crystal, space group, case, functional, remark, E_surf [J/m²]
HgGeS(11-20) slab, P3m1, 8.9 Å thick, r2SCAN+SOC, doubtful: it includes the strain energy of another functional's geometry, 0.2
Ni5Co(100) slab, Cmmm, 10.4 Å thick, SevenNet-0 (machine-learned potential), -, 2.0
Zn2La3(110) slab, I4/mmm, 7.9 Å thick, hybrid DFT (HSE06), doubtful: it includes the strain energy of another functional's geometry, 0.8
RhRuHf2(110) slab, Fm-3m, 6.8 Å thick, MACE-MPA-0 (machine-learned potential), -, 1.7
Zn2Pb3S5(010) slab, C2/m, 4.1 Å thick, MACE-MPA-0 (machine-learned potential), -, 0.2
Ta5Pd, P4/mmm, "(101) surface, 12.4 Å film", DFT (r2SCAN), -, 2.7
VTiO4(010) slab, P2_1/m, 11.0 Å thick, DFT (PBEsol), -, 0.4
TaInO3(010) slab, C2/m, 8.3 Å thick, DFT (LDA), doubtful: it includes the strain energy of another functional's geometry, 1.1
ZnTiZr4(110) slab, P4/mmm, 6.5 Å thick, MACE-MPA-0 (machine-learned potential), -, 1.4
CoLaSr(001) slab, Cmcm, 9.8 Å thick, hybrid DFT (HSE06), doubtful: it includes the strain energy of another functional's geometry, 0.5
Al4RhLa2Ge2(100) slab, I4/mmm, 8.5 Å thick, r2SCAN+SOC, doubtful: it includes the strain energy of another functional's geometry, 1.2
Mn4V5Ti(101) slab, P4/mmm, 11.2 Å thick, DFT (r2SCAN), -, 3.4